Relaxed structures from a DFT study of these cases:
- an As vacancy with added H near the interface of Al2O3 on As-terminated In0.5Ga0.5As(001)
- an As vacancy near the interface of Al2O3 on As-terminated In0.5Ga0.5As(001)

They can include metastable forms and reference structures, such as a clean host or a free molecule. Learned potentials proposed many of the starting structures, and made any amorphous part.

A periodic cell (Al58As55Ga24H5In24O81, charge +2), relaxed in HSE06:
247
Lattice="11.849 0 0 0 11.7451 0 -0.5169 -0.4714 31.2563" pbc="T T T"
As 7.983 2.114 0.206
As 4.173 4.755 0.235
As 0.879 0.706 0.26
As 8.111 7.8 0.289
H 5.275 5.786 0.422
As 10.624 4.873 0.478
As 0.643 6.531 0.591
As 3.429 9.336 0.658
As 9.601 9.741 0.653
In 11.798 2.771 1.576
In 5.771 8.767 1.569
Ga 2.634 11.471 1.627
In 5.732 2.941 1.681
Ga 8.53 0.035 1.762
Ga 2.633 5.748 1.93
Ga 8.985 5.974 1.913
In 11.675 8.655 1.926
As 4.104 1.32 3.014
As 10.083 1.414 3.128
As 7.371 4.424 3.126
As 4.194 7.221 3.202
As 7.245 10.203 3.214
As 1.416 4.132 3.302
As 1.391 10.153 3.341
As 10.123 7.329 3.549
In 5.648 -0.061 4.644
Ga 8.684 2.85 4.592
Ga 2.843 2.74 4.68
In 5.705 5.73 4.7
Ga 2.807 8.652 4.697
In 11.578 11.643 4.682
In 11.714 5.663 4.768
Ga 8.632 8.784 4.791
As 1.41 1.317 6.138
As 7.314 1.374 6.091
As 4.165 4.218 6.175
As 10.028 4.251 6.165
As 1.444 7.192 6.178
As 7.273 7.239 6.173
As 4.133 10.168 6.156
As 10.036 10.206 6.221
Ga 8.662 -0.069 7.612
In 5.76 2.785 7.642
In 11.669 2.798 7.602
Ga 2.79 5.713 7.606
Ga 8.672 5.768 7.597
In 11.662 8.671 7.607
Ga 2.755 11.603 7.613
In 5.713 8.71 7.652
As 4.142 1.31 9.095
As 10.059 1.349 9.082
As 1.403 4.281 9.083
As 7.323 4.303 9.093
As 4.132 7.184 9.083
As 10.045 7.219 9.085
As 1.402 10.142 9.093
As 7.333 10.184 9.098
In 11.652 -0.127 10.533
Ga 2.78 2.805 10.514
Ga 8.704 2.831 10.511
In 11.624 5.728 10.532
Ga 2.768 8.647 10.52
In 5.74 -0.135 10.581
In 5.703 5.734 10.57
Ga 8.696 8.707 10.552
As 1.385 1.38 11.988
As 7.325 1.415 12.01
As 10.075 4.221 12.028
As 1.362 7.21 11.994
As 7.3 7.225 12.01
As 4.184 10.054 12.001
As 10.088 10.171 12.048
As 4.135 4.224 12.051
Ga 2.827 -0.119 13.284
Ga 8.719 -0.026 13.422
Ga 2.683 5.689 13.404
Ga 8.667 5.712 13.38
In -0.176 8.672 13.512
In -0.156 2.821 13.55
In 5.751 2.804 13.579
In 5.76 8.645 13.586
As 4.129 1.201 14.881
As 4.035 7.069 14.9
As 9.986 7.134 14.862
As 1.535 10.243 14.851
As 7.418 10.273 14.893
As 1.381 4.327 15.047
As 7.373 4.34 15.028
As 10.064 1.399 15.075
In 11.444 11.265 16.23
Ga 2.656 2.58 16.268
Ga 8.773 8.742 16.28
Ga 2.909 8.765 16.286
In 5.697 -0.226 16.443
In 5.641 5.697 16.453
In 11.52 5.772 16.467
Ga 8.674 2.896 16.563
H 1.61 1.74 17.122
As 0.772 7.944 17.484
As 6.618 7.923 17.495
As 4.457 3.522 17.68
As 4.719 9.488 17.842
H 8.382 0.335 17.925
As 7.297 1.392 17.927
As 10.684 9.437 17.913
As 10.011 4.492 18.249
H 1.078 7.679 18.944
Al 3.019 3.979 19.461
O 9.634 -0.292 19.702
Al 4.683 1.907 19.671
O 4.716 0.229 19.822
O 1.417 4.62 19.836
O 6.865 5.906 19.843
O 0.093 1.933 19.937
Al -0.162 3.73 19.889
Al 6.915 7.842 19.909
Al 8.628 5.706 19.954
O 2.966 2.319 20.217
O 6.96 9.614 20.154
Al 10.456 1.003 20.424
O 8.784 7.477 20.375
Al 7.491 1.779 20.539
O 9.223 2.313 20.512
Al 8.353 10.662 20.505
O 3.813 5.17 20.589
Al 5.676 10.823 20.621
O 5.949 2.718 20.693
Al 1.568 1.355 20.826
Al 5.463 5.768 20.903
O 7.161 0.12 21.05
Al 2.136 5.818 21.107
O 5.451 7.538 21.113
O 1.191 -0.265 21.195
O 2.628 7.509 21.422
O 11.163 3.861 21.63
O 8.765 4.925 21.563
O 0.383 6.393 21.6
Al 9.803 8.228 21.674
O -0.342 8.861 21.858
O 9.132 9.863 21.866
Al 9.371 3.305 22.013
Al 4.119 8.357 22.016
O 4.699 10.108 21.992
O 10.588 0.705 22.195
O 1.339 2.189 22.43
O 7.729 2.474 22.449
Al 6.011 3.277 22.434
O 6.242 5.081 22.385
Al 1.076 7.86 22.381
Al 0.61 10.372 22.351
O 1.943 4.77 22.597
Al 0.158 5.044 22.664
O 4.321 2.828 22.824
Al 7.927 5.802 22.892
Al 2.659 3.241 22.99
O 9.145 7.164 22.982
O 1.923 9.403 23.015
Al -0.303 1.863 23.13
Al 9.709 10.807 23.238
Al 4.774 10.993 23.602
O 5.898 0.749 23.736
O 10.157 2.903 23.67
O 4.067 7.732 23.715
O 11.388 10.722 23.81
O 8.471 0.043 23.994
Al 7.471 1.531 24
O 1.175 7.342 24.087
O 3.545 0.534 24.228
O 6.274 3.126 24.317
O 8.381 4.765 24.305
O 6.111 9.997 24.342
Al 4.68 1.922 24.438
O -0.401 5.146 24.366
O 7.005 6.799 24.383
O 8.983 9.41 24.474
Al 2.544 8.606 24.569
O 0.403 1.398 24.688
Al 8.735 7.678 24.653
O 2.799 3.278 24.793
Al 5.27 7.097 24.819
Al 9.977 4.225 24.904
O 3.763 9.964 24.864
Al 7.681 10.464 24.917
Al 6.679 4.739 25.038
O 4.952 5.376 25.216
Al -0.014 -0.207 25.296
Al 0.688 6.247 25.372
Al 1.534 2.322 25.675
Al 3.075 -0.318 25.761
O 7.9 1.671 25.806
Al 3.466 4.599 25.892
O 1.387 10.73 25.909
O 2.286 5.83 26.014
O 9.568 7.013 25.968
Al 5.335 9.8 25.981
O 4.9 2.11 26.243
O 5.28 8.046 26.316
O 2.205 8.406 26.313
O 10.521 0.273 26.411
O 9.818 3.492 26.486
O 2.503 1.187 26.562
O 0.727 3.46 26.597
O 7.127 10.175 26.551
Al 9.486 1.729 26.654
Al 6.552 2.44 26.699
O 6.822 4.21 26.703
O 4.498 11.085 26.89
O 0.203 6.824 26.967
O 11.125 9.345 27.24
Al 10.444 7.67 27.342
Al 1.12 9.553 27.331
O 3.435 3.859 27.528
Al 2.061 6.976 27.531
Al 3.529 2.059 27.709
Al 10.71 10.954 27.917
Al 5.16 7.62 28.071
O 3.793 6.52 28.242
Al 7.778 9.993 28.191
O 6.915 2.044 28.348
Al 1.048 3.634 28.269
Al 6.748 4.912 28.326
O 8.556 8.439 28.28
O 9.385 1.964 28.415
Al 9.675 3.744 28.366
O 0.536 11.165 28.369
O 6.578 6.647 28.459
O 9.089 11.168 28.553
O 1.772 8.484 28.662
Al 4.81 11.186 28.666
O 1.923 2.159 28.844
O 8.44 4.951 28.781
O 1.627 5.332 28.799
O 4.701 9.159 28.804
O 11.294 4.125 28.889
O 10.324 6.787 28.917
O 4.547 1.317 28.95
Al 3.602 4.915 29.033
O 6.624 11.127 28.977
Al 7.993 0.805 29.157
O 5.437 4.113 29.185
Al 8.445 6.88 29.159
O 3.035 11.058 29.23
Al 1.594 0.441 29.436
Al -0.136 5.782 29.464
Al 3.055 9.296 29.61
Al 5.756 2.387 29.688
H 9.508 9.494 30.481

A periodic cell (Al58As55Ga24H5In24O81, charge +1, net moment 1 μB), relaxed in HSE06:
247
Lattice="11.849 0 0 0 11.7451 0 -0.5169 -0.4714 31.2563" pbc="T T T"
As 7.982 2.118 0.192
As 4.177 4.759 0.227
As 0.885 0.713 0.255
As 8.113 7.803 0.281
H 5.28 5.789 0.419
As 10.63 4.873 0.471
As 0.645 6.535 0.583
As 3.429 9.338 0.652
As 9.602 9.743 0.65
In 11.799 2.772 1.582
In 5.768 8.766 1.575
Ga 2.632 11.471 1.63
In 5.733 2.94 1.681
Ga 8.532 0.037 1.762
Ga 2.634 5.749 1.925
Ga 8.987 5.972 1.907
In 11.674 8.654 1.93
As 4.104 1.32 3.014
As 10.081 1.415 3.129
As 7.371 4.426 3.125
As 4.192 7.219 3.204
As 7.245 10.206 3.214
As 1.418 4.136 3.302
As 1.388 10.154 3.344
As 10.12 7.326 3.548
Ga 8.681 2.851 4.601
In 5.647 -0.061 4.653
Ga 2.839 2.739 4.686
In 5.704 5.728 4.708
Ga 2.804 8.651 4.707
In 11.574 11.643 4.693
In 11.713 5.663 4.778
Ga 8.63 8.781 4.798
As 1.405 1.319 6.144
As 7.31 1.375 6.097
As 4.162 4.215 6.179
As 10.026 4.25 6.171
As 1.441 7.193 6.187
As 7.268 7.24 6.178
As 4.131 10.167 6.161
As 10.032 10.203 6.226
Ga 8.659 -0.071 7.626
In 11.664 2.799 7.622
Ga 2.785 5.708 7.622
Ga 8.669 5.768 7.611
In 11.658 8.671 7.628
Ga 2.749 11.601 7.627
In 5.752 2.782 7.66
In 5.71 8.711 7.668
As 4.134 1.306 9.107
As 10.057 1.343 9.092
As 1.397 4.28 9.099
As 7.318 4.303 9.1
As 4.127 7.183 9.09
As 10.042 7.216 9.097
As 1.398 10.143 9.106
As 7.326 10.188 9.11
Ga 2.764 2.792 10.54
Ga 8.697 2.827 10.527
Ga 2.762 8.641 10.543
In 5.733 -0.134 10.609
In 11.649 -0.129 10.563
In 5.699 5.734 10.586
In 11.625 5.735 10.564
Ga 8.698 8.714 10.573
As 1.379 1.37 12.022
As 7.328 1.408 12.026
As 10.074 4.212 12.036
As 1.345 7.232 12.021
As 7.296 7.229 12.016
As 4.177 10.049 12.018
As 4.125 4.222 12.055
As 10.083 10.17 12.069
Ga 2.792 -0.168 13.336
Ga 2.671 5.693 13.409
Ga 8.669 5.714 13.386
Ga 8.743 -0.008 13.468
In -0.205 2.78 13.594
In 5.747 2.802 13.582
In 5.763 8.647 13.61
In -0.17 8.719 13.58
As 4.131 1.191 14.877
As 4.028 7.066 14.906
As 9.985 7.136 14.865
As 1.47 10.292 14.945
As 7.434 10.262 14.912
As 1.37 4.313 15.037
As 7.361 4.349 15.024
As 10.11 1.312 15.145
Ga 2.658 2.576 16.262
Ga 2.886 8.774 16.271
Ga 8.826 8.762 16.318
In 5.689 -0.246 16.441
Ga 8.692 2.863 16.492
In 5.641 5.709 16.466
In 11.524 5.772 16.464
In -0.116 -0.2 16.721
H 1.607 1.709 17.112
As 0.776 7.919 17.504
As 6.614 7.928 17.49
As 4.454 3.528 17.674
As 4.701 9.478 17.847
H 8.367 0.333 17.906
As 7.292 1.4 17.9
As 10.675 9.386 17.964
As 10.005 4.48 18.237
H 1.117 7.588 18.943
Al 3.011 3.98 19.448
O 9.616 -0.287 19.69
Al 4.681 1.914 19.652
O 4.696 0.238 19.828
O 1.411 4.618 19.837
O 6.859 5.887 19.838
O 0.091 1.939 19.948
Al -0.173 3.733 19.879
Al 8.625 5.696 19.935
Al 6.908 7.829 19.895
O 2.965 2.327 20.218
O 6.95 9.601 20.154
Al 10.453 1.001 20.398
O 8.761 7.461 20.384
Al 7.487 1.766 20.485
O 9.217 2.307 20.505
Al 8.342 10.652 20.483
O 3.807 5.165 20.588
Al 5.662 10.814 20.591
O 5.954 2.716 20.68
Al 1.572 1.354 20.812
Al 5.46 5.757 20.895
O 7.151 0.114 21.026
Al 2.131 5.816 21.098
O 5.447 7.524 21.113
O 1.197 -0.262 21.197
O 2.623 7.505 21.422
O 11.163 3.846 21.636
O 8.767 4.917 21.551
O 0.378 6.389 21.6
Al 9.801 8.231 21.65
O -0.342 8.861 21.857
O 9.13 9.866 21.852
Al 9.361 3.295 22.003
Al 4.118 8.352 22.003
O 4.693 10.103 21.98
O 10.581 0.698 22.182
Al 0.614 10.368 22.342
O 1.346 2.185 22.424
O 7.729 2.472 22.45
Al 6.021 3.269 22.419
O 6.244 5.076 22.384
Al 1.072 7.857 22.376
O 1.942 4.77 22.594
Al 0.157 5.037 22.657
O 4.329 2.827 22.817
Al 7.935 5.802 22.871
Al 2.665 3.24 22.971
O 9.154 7.161 22.972
O 1.922 9.401 23.012
Al -0.303 1.869 23.107
Al 9.721 10.841 23.195
Al 4.775 10.992 23.584
O 5.901 0.744 23.738
O 10.149 2.892 23.666
O 4.066 7.733 23.71
O 11.389 10.725 23.799
O 8.475 0.043 23.982
Al 7.475 1.529 23.99
O 1.173 7.342 24.085
O 3.546 0.536 24.216
O 6.274 3.124 24.317
O 8.383 4.768 24.292
O 6.112 9.991 24.326
Al 4.684 1.923 24.427
O -0.401 5.141 24.361
O 7.007 6.797 24.376
O 8.988 9.405 24.463
Al 8.744 7.677 24.638
Al 2.547 8.605 24.559
O 0.399 1.405 24.674
O 2.802 3.281 24.781
Al 5.273 7.101 24.808
Al 9.974 4.22 24.889
O 3.765 9.967 24.854
Al 7.688 10.457 24.893
Al 6.679 4.748 25.017
O 4.951 5.382 25.207
Al -0.014 -0.202 25.28
Al 0.686 6.243 25.364
Al 3.075 -0.315 25.747
Al 1.535 2.325 25.657
O 7.905 1.673 25.796
Al 3.466 4.602 25.877
O 1.386 10.735 25.9
O 2.285 5.831 26.008
O 9.572 7.013 25.96
Al 5.338 9.805 25.966
O 4.899 2.111 26.237
O 5.281 8.051 26.307
O 2.209 8.411 26.305
O 10.527 0.277 26.403
O 2.503 1.19 26.55
O 9.819 3.495 26.476
O 7.129 10.183 26.534
Al 9.489 1.732 26.642
O 0.731 3.461 26.587
Al 6.555 2.45 26.677
O 6.824 4.219 26.687
O 4.497 11.086 26.879
O 0.205 6.827 26.961
O 11.128 9.348 27.234
Al 10.445 7.674 27.332
Al 1.123 9.557 27.32
O 3.436 3.863 27.517
Al 2.063 6.98 27.52
Al 3.534 2.062 27.692
Al 10.714 10.959 27.906
Al 5.161 7.625 28.06
O 3.794 6.525 28.234
Al 7.781 10 28.172
O 6.916 2.051 28.33
Al 1.05 3.637 28.258
Al 6.749 4.917 28.309
O 8.556 8.445 28.269
O 9.387 1.968 28.403
Al 9.676 3.748 28.353
O 6.578 6.652 28.448
O 0.539 11.168 28.363
O 9.091 11.172 28.54
O 1.775 8.489 28.653
Al 4.812 11.19 28.653
O 1.925 2.162 28.834
O 8.441 4.956 28.769
O 1.629 5.334 28.791
O 4.703 9.163 28.797
O 4.548 1.321 28.938
O 11.294 4.129 28.876
O 10.325 6.792 28.908
Al 3.605 4.918 29.022
O 6.625 11.132 28.961
Al 7.993 0.811 29.143
O 5.439 4.119 29.171
Al 8.445 6.885 29.15
O 3.038 11.062 29.224
Al 1.597 0.445 29.429
Al -0.135 5.785 29.454
Al 3.057 9.3 29.604
Al 5.759 2.391 29.674
H 9.512 9.497 30.478

A periodic cell (Al58As55Ga24H5In24O81), relaxed in HSE06:
247
Lattice="11.849 0 0 0 11.7451 0 -0.5169 -0.4714 31.2563" pbc="T T T"
As 0.929 0.757 0.226
As 7.937 2.081 0.228
As 4.159 4.732 0.207
As 8.121 7.764 0.268
As 10.676 4.881 0.397
H 5.262 5.766 0.374
As 0.686 6.542 0.488
As 3.466 9.369 0.645
As 9.599 9.715 0.644
In 11.82 2.794 1.553
In 5.798 8.754 1.554
Ga 2.666 11.506 1.599
Ga 8.528 0.033 1.747
In 5.726 2.974 1.688
Ga 2.639 5.756 1.894
Ga 9.018 5.972 1.861
In 11.704 8.65 1.879
As 4.118 1.343 3.019
As 10.096 1.43 3.098
As 7.396 4.449 3.108
As 4.202 7.231 3.18
As 7.253 10.211 3.207
As 1.42 4.161 3.289
As 1.404 10.176 3.3
As 10.154 7.326 3.511
In 5.669 -0.038 4.647
Ga 8.705 2.874 4.578
In 11.605 -0.07 4.661
Ga 2.851 2.773 4.676
In 5.732 5.763 4.69
Ga 2.821 8.684 4.676
In 11.734 5.691 4.779
Ga 8.666 8.801 4.765
As 1.416 1.358 6.136
As 7.33 1.413 6.082
As 4.176 4.257 6.16
As 10.036 4.282 6.163
As 1.46 7.237 6.17
As 7.291 7.282 6.161
As 4.14 10.201 6.15
As 10.056 10.243 6.195
Ga 2.769 -0.096 7.623
Ga 8.689 -0.025 7.606
In 5.769 2.828 7.642
In 11.678 2.843 7.623
Ga 2.804 5.755 7.608
Ga 8.683 5.812 7.603
In 11.68 8.725 7.609
In 5.732 8.755 7.657
As 4.151 1.367 9.1
As 10.059 1.402 9.095
As 1.406 4.342 9.092
As 7.316 4.359 9.089
As 4.143 7.228 9.077
As 10.055 7.28 9.075
As 1.408 10.2 9.099
As 7.354 10.244 9.087
Ga 2.78 2.863 10.541
Ga 8.695 2.9 10.533
Ga 2.777 8.691 10.528
In 5.777 -0.062 10.59
In 11.67 -0.056 10.564
In 5.703 5.786 10.596
In 11.634 5.813 10.556
Ga 8.718 8.779 10.567
As 1.395 1.45 12.014
As 7.328 1.492 12.044
As 10.044 4.331 12.024
As 1.352 7.303 12.023
As 7.31 7.296 12.004
As 4.231 10.091 11.961
As 4.119 4.3 12.078
As 10.095 10.246 12.065
Ga 2.865 -0.111 13.259
Ga 8.643 5.811 13.441
Ga 8.76 0.075 13.474
In -0.204 2.925 13.546
Ga 2.655 5.771 13.458
In 5.737 2.885 13.628
In 5.78 8.697 13.605
In -0.169 8.79 13.587
As 1.569 10.334 14.848
As 4.071 1.269 14.863
As 4.045 7.157 14.927
As 9.981 7.25 14.911
As 7.419 10.348 14.889
As 10.142 1.441 15.086
As 1.342 4.386 15.073
As 7.304 4.469 15.078
Ga 2.343 2.386 16.324
Ga 2.924 8.867 16.305
Ga 8.918 8.99 16.318
In 5.644 -0.16 16.391
Ga 8.734 2.99 16.448
In 0.326 0.275 16.477
In 11.539 5.894 16.504
In 5.439 5.668 16.59
As 6.615 7.975 17.485
As 0.796 8.115 17.47
As 4.344 3.332 17.646
H 8.472 0.377 17.697
As 7.357 1.404 17.738
As 10.877 9.816 17.825
As 4.761 9.596 17.899
As 10.042 4.51 18.233
H 2.075 0.286 18.826
H 1.121 7.854 18.927
Al 3.002 3.904 19.444
O 9.575 -0.27 19.737
Al -0.139 3.659 19.848
O 1.408 4.615 19.759
O 6.902 5.862 19.812
O 0.042 1.854 19.896
Al 6.924 7.807 19.888
Al 8.661 5.68 19.97
Al 1.61 0.923 20.189
Al 7.478 1.711 20.173
O 6.945 9.565 20.216
O 4.498 0.312 20.319
O 8.798 7.453 20.385
Al 10.411 1.001 20.483
O 9.155 2.3 20.497
O 3.836 5.12 20.533
Al 8.316 10.639 20.522
O 2.735 2.429 20.64
Al 5.602 10.768 20.584
Al 4.504 1.931 20.725
O 6.101 2.763 20.678
O 7.101 0.134 20.909
Al 5.492 5.703 20.857
Al 2.139 5.796 21.035
O 5.456 7.464 21.075
O 2.635 7.473 21.409
O 1.108 -0.125 21.461
O 11.181 3.767 21.577
O 8.775 4.914 21.595
O 0.397 6.322 21.603
Al 9.829 8.211 21.671
O -0.317 8.824 21.877
O 9.135 9.845 21.875
Al 9.349 3.267 22.002
Al 4.15 8.268 22.005
O 4.722 9.99 22.003
O 10.478 0.701 22.269
Al 6.184 3.281 22.438
O 6.26 5.08 22.383
Al 1.08 7.781 22.402
Al 0.619 10.325 22.443
O 4.424 2.618 22.473
O 2.02 4.72 22.486
O 7.796 2.497 22.617
Al 0.215 4.906 22.618
Al 2.731 3.155 22.735
Al 7.936 5.838 22.911
O 9.248 7.131 22.984
O 1.912 9.325 23.058
Al 9.712 10.819 23.225
Al 11.429 1.793 23.306
O 1.24 2.42 23.299
Al 4.783 10.934 23.567
O 10.107 2.942 23.658
O 4.107 7.677 23.714
O 5.889 0.705 23.75
O 11.368 10.675 23.856
O 8.452 -0.014 24.018
Al 7.465 1.453 24.011
O 3.537 0.476 24.109
O 1.249 7.214 24.093
O 6.131 3.111 24.295
O -0.396 5.105 24.3
O 7.079 6.969 24.254
Al 4.641 1.898 24.43
O 8.329 4.797 24.368
O 6.111 9.959 24.363
O 9.011 9.392 24.516
O 3.234 3.257 24.6
Al 8.785 7.67 24.625
Al 2.58 8.503 24.565
Al 5.383 7.134 24.79
O 3.751 9.927 24.845
Al 9.969 4.23 24.879
O -0.007 1.352 24.983
Al 7.685 10.41 24.952
Al 6.683 4.605 25.083
Al 1.53 2.358 25.191
O 5.104 5.427 25.252
Al 0.828 5.999 25.327
Al -0.134 -0.316 25.412
Al 3.015 -0.333 25.662
O 7.893 1.637 25.803
Al 3.601 4.566 25.803
O 2.492 5.863 25.949
O 1.351 10.711 25.947
O 9.571 6.944 25.954
Al 5.299 9.805 25.984
O 0.996 3.669 26.215
O 2.46 1.273 26.265
O 4.937 1.95 26.251
O 5.316 8.047 26.314
O 2.22 8.398 26.317
O 9.867 3.411 26.437
O 10.327 0.025 26.493
Al 9.509 1.633 26.611
O 7.086 10.219 26.589
Al 6.551 2.313 26.747
O 6.821 4.074 26.736
O 0.302 6.654 26.899
O 4.407 11.078 26.866
Al 10.6 7.505 27.228
O 11.143 9.211 27.26
Al 1.134 9.518 27.343
O 3.501 3.817 27.449
Al 3.493 2 27.526
Al 2.146 6.946 27.472
Al 1.111 3.631 27.961
Al 10.618 10.783 27.99
Al 5.203 7.584 28.052
Al 9.691 3.683 28.291
Al 6.756 4.817 28.337
O 3.832 6.494 28.254
Al 7.674 9.993 28.251
O 9.365 1.912 28.373
O 6.89 1.992 28.408
O 6.586 6.55 28.432
O 8.383 8.444 28.383
O 0.454 11.082 28.386
O 1.843 2.095 28.594
Al 4.743 11.189 28.631
O 11.354 4.073 28.662
O 1.682 5.252 28.702
O 1.777 8.411 28.656
O 9.036 11.091 28.701
O 8.462 4.883 28.751
O 10.336 6.728 28.822
O 4.699 9.127 28.776
O 4.446 1.307 28.89
Al 3.614 4.858 28.97
O 6.536 11.148 29.006
Al 8.436 6.839 29.095
Al 7.986 0.781 29.199
O 5.422 4.064 29.2
O 2.97 11.009 29.169
Al 1.544 0.429 29.34
Al -0.096 5.697 29.346
Al 3.057 9.25 29.581
Al 5.666 2.323 29.682
H 9.491 9.454 30.47

A periodic cell (Al58As55Ga24H5In24O81), relaxed in HSE06:
247
Lattice="11.849 0 0 0 11.7451 0 -0.5169 -0.4714 31.2563" pbc="T T T"
As 0.874 0.703 0.243
As 7.976 2.112 0.172
As 4.175 4.756 0.226
As 8.107 7.803 0.27
H 5.277 5.786 0.419
As 10.626 4.87 0.469
As 0.643 6.532 0.583
As 3.418 9.333 0.647
As 9.598 9.74 0.64
In 11.792 2.764 1.577
In 5.757 8.765 1.573
Ga 2.623 11.469 1.625
In 5.732 2.935 1.672
Ga 8.525 0.036 1.751
Ga 2.631 5.743 1.926
Ga 8.98 5.97 1.901
In 11.668 8.652 1.929
As 4.099 1.317 3.008
As 10.073 1.41 3.126
As 7.365 4.422 3.121
As 4.186 7.216 3.206
As 7.241 10.205 3.207
As 1.412 4.13 3.298
As 1.381 10.153 3.343
As 10.113 7.322 3.544
Ga 8.676 2.848 4.604
In 5.641 -0.064 4.653
Ga 2.835 2.736 4.687
In 5.7 5.725 4.711
Ga 2.798 8.65 4.711
In 11.568 11.642 4.699
In 11.709 5.659 4.779
Ga 8.625 8.78 4.798
As 1.4 1.32 6.145
As 7.303 1.373 6.097
As 4.157 4.211 6.179
As 10.022 4.247 6.172
As 1.435 7.189 6.188
As 7.264 7.24 6.179
As 4.125 10.166 6.163
As 10.025 10.199 6.228
Ga 8.651 -0.074 7.635
In 11.66 2.799 7.634
Ga 2.78 5.704 7.63
Ga 8.666 5.768 7.618
In 11.653 8.668 7.639
Ga 2.742 11.601 7.635
In 5.744 2.778 7.669
In 5.707 8.711 7.677
As 4.124 1.303 9.114
As 10.054 1.336 9.095
As 1.392 4.281 9.11
As 7.314 4.3 9.101
As 4.122 7.182 9.092
As 10.036 7.213 9.105
As 1.392 10.144 9.11
As 7.317 10.191 9.12
Ga 8.692 2.821 10.534
In 5.717 -0.135 10.632
In 11.642 -0.134 10.585
Ga 2.752 2.784 10.561
In 5.695 5.733 10.592
In 11.623 5.74 10.587
Ga 2.756 8.64 10.555
Ga 8.698 8.722 10.59
As 1.373 1.359 12.043
As 7.322 1.406 12.03
As 10.077 4.196 12.038
As 7.29 7.231 12.018
As 1.332 7.255 12.035
As 4.159 10.049 12.037
As 4.117 4.228 12.059
As 10.076 10.171 12.092
Ga 2.664 5.711 13.411
Ga 8.677 5.713 13.374
Ga 2.745 11.537 13.393
Ga 8.756 0.021 13.501
In 11.614 2.741 13.629
In 5.744 2.803 13.584
In 5.755 8.648 13.624
In -0.15 8.764 13.637
As 4.127 1.192 14.874
As 4.009 7.082 14.923
As 9.991 7.128 14.851
As 7.441 10.248 14.919
As 1.368 4.312 15.015
As 7.353 4.369 15.013
As 1.397 10.366 15.061
As 10.153 1.237 15.203
Ga 2.699 2.626 16.259
Ga 8.835 8.733 16.337
Ga 2.838 8.794 16.284
Ga 8.701 2.836 16.412
In 5.668 11.471 16.424
In 5.647 5.736 16.473
In 11.531 5.768 16.459
In 0.001 -0.055 17.165
H 1.692 1.829 17.197
As 0.743 7.901 17.538
As 6.596 7.937 17.514
As 4.501 3.565 17.669
As 7.291 1.391 17.848
H 8.36 0.315 17.858
As 4.676 9.479 17.869
As 10.606 9.309 17.994
As 10.019 4.495 18.253
H 1.099 7.513 18.96
Al 3.034 3.996 19.427
Al 4.699 1.93 19.632
O 9.608 -0.267 19.719
O 4.689 0.257 19.834
O 1.441 4.642 19.84
O 6.893 5.878 19.85
O 0.121 2.001 19.948
Al -0.147 3.782 19.891
Al 6.92 7.817 19.915
Al 8.665 5.715 19.95
O 2.986 2.341 20.183
O 6.948 9.589 20.171
Al 10.464 1.076 20.28
Al 7.494 1.75 20.383
O 9.198 2.348 20.462
O 8.74 7.474 20.469
Al 8.337 10.636 20.471
O 3.829 5.161 20.596
Al 5.651 10.808 20.562
O 5.987 2.715 20.666
Al 1.596 1.357 20.774
Al 5.487 5.737 20.893
O 7.151 0.118 20.99
Al 2.156 5.817 21.101
O 5.462 7.503 21.129
O 1.163 -0.248 21.176
O 2.629 7.508 21.426
O 8.82 4.903 21.556
O 0.388 6.375 21.6
O 11.22 3.785 21.702
Al 9.771 8.268 21.742
O -0.348 8.851 21.87
O 9.134 9.933 21.899
Al 9.353 3.264 22.018
Al 4.134 8.342 22.001
O 4.692 10.098 21.964
O 10.559 0.859 22.116
Al 0.627 10.357 22.315
O 1.414 2.184 22.392
Al 6.059 3.241 22.415
O 6.275 5.053 22.38
Al 1.068 7.849 22.373
O 7.754 2.451 22.48
O 1.97 4.78 22.606
Al 0.185 5.047 22.681
O 4.36 2.821 22.804
Al 7.957 5.772 22.854
Al -0.264 2.015 23.041
Al 2.705 3.248 22.954
O 9.135 7.141 23.024
O 1.918 9.4 23.006
Al 9.79 11.167 22.972
Al 4.792 10.989 23.567
O 5.913 0.74 23.73
O 10.143 2.917 23.7
O 4.064 7.729 23.711
O 11.361 10.81 23.705
O 8.498 0.005 23.98
Al 7.489 1.504 24.005
O 1.176 7.34 24.084
O 3.559 0.537 24.201
O 6.276 3.12 24.334
O 8.384 4.76 24.288
O 6.12 9.981 24.304
Al 4.698 1.921 24.419
O -0.377 5.14 24.374
O 6.976 6.721 24.445
Al 2.55 8.609 24.546
O 0.402 1.451 24.615
Al 8.721 7.545 24.734
O 8.953 9.23 24.68
O 2.811 3.281 24.768
Al 5.249 7.09 24.831
O 3.767 9.971 24.834
Al 9.972 4.261 24.916
Al 7.73 10.371 24.87
Al 6.671 4.771 25.005
Al -0.023 -0.161 25.209
O 4.922 5.37 25.212
Al 0.692 6.248 25.373
Al 1.533 2.332 25.633
Al 3.063 -0.317 25.721
O 7.917 1.67 25.792
O 1.357 10.74 25.846
Al 3.454 4.593 25.878
Al 5.344 9.821 25.948
O 2.29 5.838 26.016
O 9.6 6.808 26.005
O 4.896 2.1 26.234
O 5.266 8.064 26.312
O 2.208 8.423 26.292
O 10.546 0.295 26.373
O 2.489 1.187 26.528
O 9.82 3.503 26.489
O 7.091 10.227 26.522
Al 9.499 1.739 26.632
Al 6.557 2.46 26.649
O 0.741 3.465 26.579
O 6.818 4.229 26.679
O 4.467 11.076 26.874
O 0.223 6.828 26.975
O 11.118 9.322 27.213
Al 10.442 7.639 27.323
Al 1.109 9.56 27.292
O 3.43 3.853 27.517
Al 2.068 6.995 27.516
Al 3.532 2.048 27.674
Al 10.709 10.946 27.854
Al 5.154 7.633 28.062
Al 7.775 9.997 28.132
O 3.788 6.528 28.239
O 8.549 8.431 28.223
O 6.913 2.051 28.306
Al 1.049 3.627 28.254
Al 6.742 4.918 28.302
O 0.532 11.154 28.335
O 9.386 1.963 28.398
Al 9.67 3.748 28.351
O 6.569 6.652 28.445
O 9.089 11.167 28.497
O 1.772 8.499 28.638
Al 4.807 11.183 28.643
O 1.915 2.146 28.822
O 8.432 4.954 28.773
O 1.632 5.316 28.802
O 4.696 9.166 28.808
O 4.545 1.315 28.927
O 11.292 4.125 28.872
O 10.324 6.79 28.918
Al 3.593 4.914 29.019
O 6.626 11.125 28.953
Al 7.989 0.803 29.113
Al 8.441 6.883 29.135
O 5.434 4.117 29.166
O 3.03 11.064 29.224
Al 1.582 0.434 29.411
Al -0.134 5.778 29.454
Al 5.76 2.386 29.65
Al 3.046 9.305 29.6
H 9.51 9.491 30.468
